Compound  Symmetry  System  Method  Remark  Result
TaMo₂Se₄S₂  Cm  -  rev-vdW-DF2  -  density of states within about 0.4 eV of the Fermi energy 0.381 states/eV per atom; mixing energy relative to TaMo₂Se₆ and TaMo₂S₆ in the Cm structure -2.921 meV per atom
HfTiGe  P4/nmm  Zr_{Hf}, substitution level 1/8  DFT (r2SCAN)  -  density of states within about 0.4 eV of the Fermi energy 0.729 states/eV per atom
BaHg₂AlGe  C2  -  DFT (PBEsol)  -  density of states within about 0.4 eV of the Fermi energy 0.323 states/eV per atom
Mg4La2PtCu  Amm2  -  AM05  -  density of states within about 0.4 eV of the Fermi energy 0.616 states/eV per atom
Mo₃Ga₄  Immm  -  DFT (PBEsol)  -  density of states within about 0.4 eV of the Fermi energy 0.571 states/eV per atom
Sc₄AsTe₃  Cmmm  -  hybrid DFT (HSE06)  -  density of states within about 0.4 eV of the Fermi energy 0.438 states/eV per atom
Sr3Ag2  R-3  Ba substituting for Sr (14-fold site), 5.56% Ba  r²SCAN+D3(BJ)  -  density of states within about 0.4 eV of the Fermi energy 0.738 states/eV per atom
ZrWN2  P-6m2  O substituting for N (next to 2 W and 3 Zr), 1 in 16  hybrid DFT (HSE06)  -  density of states within about 0.4 eV of the Fermi energy 0.298 states/eV per atom
Au3Ag7Zn  P3  -  HSEsol  doubtful  density of states within about 0.4 eV of the Fermi energy 0.206 states/eV per atom
Hf2SnS5Te  P3m1  neutral S vacancy (site 3 of 5), 36-atom cell  HSE06+D3(BJ)  -  density of states within about 0.4 eV of the Fermi energy 0.157 states/eV per atom
RbKMoCl₄Br₂  C2  -  DFT-LDA  -  density of states within about 0.4 eV of the Fermi energy 0.424 states/eV per atom; spin polarisation in the vicinity of the Fermi level 98.50 %; largest single-site spin moment (m_max) 1.811 μB
A15 Ta₃Au  -  Nb_{Au}, 12.5% Nb substitution  hybrid DFT (HSE06)  -  density of states within about 0.4 eV of the Fermi energy 0.794 states/eV per atom
Sc₃Ti₅N₈  R3̄m  neutral Ti_{Sc}, 32-atom supercell  SOGGA11  -  density of states within about 0.4 eV of the Fermi energy 0.379 states/eV per atom
Pt₅SnSb  P4/mmm  Si_{Sb}, substitution level 1/4  DFT-LDA  -  density of states within about 0.4 eV of the Fermi energy 0.332 states/eV per atom
La₃Ga₃Al  P1̄  neutral V_{La} (next to 7 Ga and 4 La), 28-atom supercell  DFT-LDA  -  density of states within about 0.4 eV of the Fermi energy 0.732 states/eV per atom
Zr₇SnNb₂C₄N₆  Cm  dopants on mutually distant sites  DFT (r2SCAN)  -  density of states within about 0.4 eV of the Fermi energy 0.276 states/eV per atom
CrWN2  Cm  Ti substituting for W, 1 in 8  DFT (PBEsol)  -  density of states within about 0.4 eV of the Fermi energy 0.421 states/eV per atom; total magnetic moment per cell 0.003 μB; largest single-site spin moment (m_max) 2.055 μB
V₁₅Rh  Pm3̄m  -  DFT (PBEsol)  -  density of states within about 0.4 eV of the Fermi energy 1.400 states/eV per atom
Y4AlS6  C2  -  TASK  -  density of states within about 0.4 eV of the Fermi energy 0.385 states/eV per atom
Hf3Fe2Cu  P4/mmm  Ni substituting for Fe, 1 in 8  DFT (PBEsol)  -  density of states within about 0.4 eV of the Fermi energy 0.756 states/eV per atom; spin polarisation in the vicinity of the Fermi level 3.16 %
LaCu₃Ga₄  P4/mmm  neutral Cu_{Ga}, 32-atom supercell  r²SCAN-L  -  density of states within about 0.4 eV of the Fermi energy 0.448 states/eV per atom
Pt₅Al  Cmmm  Co_{Pt} (site 1 of 3), substitution level 1/30  r²SCAN+rVV10  -  density of states within about 0.4 eV of the Fermi energy 0.622 states/eV per atom; spin polarisation in the vicinity of the Fermi level -1.08 %; total magnetic moment per cell 3.319 μB; largest single-site spin moment (m_max) 2.187 μB
FeV2O4  Fd-3m  Au substituting for Fe, 1 in 4  DFT (PBEsol)  -  density of states within about 0.4 eV of the Fermi energy 0.743 states/eV per atom; spin polarisation in the vicinity of the Fermi level 82.63 %; total magnetic moment per cell 2.865 μB; largest single-site spin moment (m_max) 3.181 μB
SrCa₃Mg₄  P4/mmm  -  MGGAC  -  density of states within about 0.4 eV of the Fermi energy 0.745 states/eV per atom
Sr2PdAg3Sb4  P-4m2  -  DFT (PBEsol)  -  density of states within about 0.4 eV of the Fermi energy 0.364 states/eV per atom
Sc4Sb3Se  Cmmm  neutral H interstitial, 32-atom cell  DFT (PBEsol)  -  density of states within about 0.4 eV of the Fermi energy 0.319 states/eV per atom
A7 antimony  -  Au_{Sb}, 1.85% Au substitution  DFT (PBEsol)  -  density of states within about 0.4 eV of the Fermi energy 0.306 states/eV per atom
B2 rhodium aluminide  Pm3̄m  -  TM  -  density of states within about 0.4 eV of the Fermi energy 0.325 states/eV per atom
Mg₃Sc₄Se₈  C2/m  -  hybrid DFT (HSE06)  -  density of states within about 0.4 eV of the Fermi energy 0.249 states/eV per atom
Pd7Au  Fm-3m  Zn substituting for Pd (next to 2 Au and 10 Pd), 1 in 28  DFT-LDA  -  density of states within about 0.4 eV of the Fermi energy 1.470 states/eV per atom
Cr₂Ti₂WC₅  R3̄m  vanadium replacing W, substitution level 1/4  DFT (PBEsol)  -  density of states within about 0.4 eV of the Fermi energy 0.518 states/eV per atom; spin polarisation in the vicinity of the Fermi level 19.71 %; total magnetic moment per cell 8.419 μB; largest single-site spin moment (m_max) 1.053 μB
SrPd₂Bi  Pmmn  -  DFT (r2SCAN)  -  density of states within about 0.4 eV of the Fermi energy 0.466 states/eV per atom